At the transition-state theory on r2SCAN+rVV10 level, the reaction [C6H4N3]* + Ru(tmm)(CO)3 → [C6H4N3]Ru(tmm)(CO)2* + CO (Ru(tmm)(CO)3 = tricarbonyl(trimethylenemethane)ruthenium) at a full inhibitor layer of benzotriazole (bound by benzotriazole + NH2* → C6H4N3* + NH3; 3.4 per nm²), less one molecule per cell, on a-Si$_{3}$N$_{4}$ slab terminated by NH$_{2}$ (4.3 nm⁻²) and NH (4.3 nm⁻²) (1.16 nm² cell, gas at 10 Pa) (remark: not checked against measurements; from a constrained structure, not a true saddle; its edge-sharing tetrahedra may be unusually reactive; one patch of a glass that a learned potential made; the slab has a lower form; with estimated vibrations) shows a log10 of the net rate per site in s⁻¹, ignoring competing reactions (150 °C) of -15.9, a log10 of the net rate per site in s⁻¹, ignoring competing reactions (250 °C) of -12.9 and a log10 of the net rate per site in s⁻¹, ignoring competing reactions (350 °C) of -10.9.

At the transition-state theory on HSE06-D3(BJ)//r2SCAN+rVV10 level, the reaction [C6H14Si]H* + RuO4 → [C6H14Si]ORuO2(OH)* at a full inhibitor layer of butyl(dimethylamino)dimethylsilane (bound by SiMe2(nBu)(NMe2) + H* → SiC6H15* + C2H7N; 2.1 per nm²) on amorphous SiO$_{2}$ with 4.1×10¹⁴ OH/cm² (1.45 nm² cell, gas at 10 Pa) (remark: not checked against measurements; its electronic state is in doubt; one patch of a glass that a learned potential made; the product can fall back, so it assumes a further step that takes 1 s; the slab has a lower form; with estimated vibrations) shows a log10 of the net rate per site in s⁻¹, ignoring competing reactions (150 °C) of -2.7, a log10 of the net rate per site in s⁻¹, ignoring competing reactions (250 °C) of -2.0 and a log10 of the net rate per site in s⁻¹, ignoring competing reactions (350 °C) of -1.4.

At the transition-state theory on optB88-vdW//r2SCAN+rVV10 level, the reaction SiH2(NEt2)2 → C8H21N2Si* + H* (by C-H scission; SiH2(NEt2)2 = bis(diethylamino)silane) at a full inhibitor layer of butanethiol (bound by BuSH → C4H9S* + ½ H2; 5.9 per nm²), less one molecule per cell, on bare molybdenum(110) (1.54 nm² cell, gas at 10 Pa) (remark: not checked against measurements; an unconfirmed saddle; assumes that the H is carried off; with estimated vibrations) shows a log10 of the net rate per site in s⁻¹, ignoring competing reactions (150 °C) of -13.5, a log10 of the net rate per site in s⁻¹, ignoring competing reactions (250 °C) of -11.6 and a log10 of the net rate per site in s⁻¹, ignoring competing reactions (350 °C) of -10.2.

According to transition-state theory on optB88-vdW//r2SCAN+rVV10, the reaction O-H* + MoF6 → O-MoF5* + HF at a full inhibitor layer of butylphosphonic acid (bound by BuPO3H2 + OH* → PC4H10O3* + H2O; 5.4 per nm²) on amorphous Al$_{2}$O$_{3}$ with 7.2×10¹⁴ OH/cm² (1.11 nm² cell, gas at 10 Pa) (remark: not checked against measurements; from a constrained structure, not a true saddle; one patch of a glass that a learned potential made; the final products' energy is unknown; the reference layer relaxed to a lower form; the slab has a lower form; with estimated vibrations) has a log10 of the net rate per site in s⁻¹, ignoring competing reactions (250 °C) of -48.8, a log10 of the net rate per site in s⁻¹, ignoring competing reactions (400 °C) of -38.2 and a log10 of the net rate per site in s⁻¹, ignoring competing reactions (550 °C) of -31.4.